At the r2SCAN+U level, CoCr₂Fe₃O₂₄P₆ in #146 shows an E_above_hull of 53 meV atom⁻¹ and a density of 3.55 g/cm3.